Computed values

Calculations on LaSe/AlGaN₂(0001) with r²SCAN with HSE06 band edges (remark: this method failed its lab check) yield an n-type SBH of 0.32 eV and a p-type SBH of 3.87 eV.

Calculations on Ru/ZnS(110) with r²SCAN yield an interface energy E_int of 1.86 J/m².

With r²SCAN with HSE06 band edges, we obtain for a crystalline Ta₃NbN₄/a-HfO₂ gate stack, with 4.5 interfacial O atoms per nm² (remark: a learned potential made the glass; doubtful) a p-type SBH of 2.83 eV.

With r²SCAN with HSE06 band edges, we obtain for Al3Hf on amorphous ZrO2 (remark: a learned potential made the glass; doubtful) a p-type SBH of 4.223 eV.

Calculations on the InAs₁₋ₓSbₓ (x = 0.9375)–In₀.₇₅Al₀.₀₆₂₅Ga₀.₁₈₇₅Sb heterointerface on a (110) InAs₀.₀₆₂₅Sb₀.₉₃₇₅ substrate with HSE06 + SOC (remark: a layer has next to no gap) yield a CBO (second layer − the first layer) of 0.066 eV, a VBO (first layer − the second layer) of -0.033 eV, a calculated Eg(first layer) of 0.004 eV and a calculated Eg(second layer) of 0.038 eV.

With r²SCAN+rVV10 with HSE06 band edges, we obtain for Pnma YF3(010) on P21/c SrBiO3(10-1) a VBO (film − the substrate) of -4.38 eV and a CBO (film − the substrate) of 4.85 eV.

With r²SCAN+rVV10, we obtain for the CrVO4-type InVO₄(010)/rhombohedral Al₄C₃(0001) interface a separation work of 1.12 J/m², a shortest distance across the interface of 1.88 angstrom and an interfacial dipole of 2.59 eV.

Calculations on a film of Ca(111) on LaScO₃(001) with r²SCAN+rVV10 yield an interface distance d_int of 1.53 angstrom.

Calculations on the 2D heterostructure GeBi₂Te₄/SnS₂ with r²SCAN+rVV10 yield an interlayer binding energy of 13.49 meV Å⁻², a vertical distance between the layers of 3.492 angstrom and an interfacial dipole of -0.182 eV.

Calculations on the β-(AlₓGa₁₋ₓ)₂O₃ (x = 0.125)–β-AlₓIn₁₋ₓGaO₃ (x = 0.5) heterointerface on a (010) β-Al₀.₂₅Ga₁.₇₅O₃ substrate with a dielectric-dependent hybrid + SOC (remark: this method failed a lab check: barrier for holes) yield a VBO (first layer − the second layer) of -0.227 eV.

Calculations on a film of a-Zr₀.₆Al₀.₄O₁.₈ on Si with dielectric-dependent PBE0 (remark: a learned potential made the glass; this method failed its lab check) yield a calculated band-gap energy of the gate insulator of 6.080 eV.

With r²SCAN, we obtain for a film of a-Ba₂Lu₂O₅ on GaN (remark: a learned potential made the glass) a mass density of the insulator of 6.746 g/cm3 and a high-frequency dielectric constant of the insulator of 3.490.

With r²SCAN+rVV10 with HSE06 band edges, we obtain for I-4 Cu2ZnGeTe4(001) on Fd-3m ZnRh2O4(100) a VBO (film − the substrate) of 1.09 eV and a CBO (film − the substrate) of -1.46 eV.

Calculations on tetragonal HfSiS(001) deposited on tetragonal AgGaS₂(103) with r²SCAN+rVV10 with HSE06 band edges (remark: this method failed a lab check: a barrier's change between two metals on one substrate) yield an n-type SBH of 0.31 eV and a p-type SBH of 1.96 eV.

With r²SCAN, we obtain for V₃Si/InP(110) an interface energy E_int of 0.42 J/m².

With r²SCAN, we obtain for AuSn on AlP(001) an interface energy E_int of 0.80 J/m².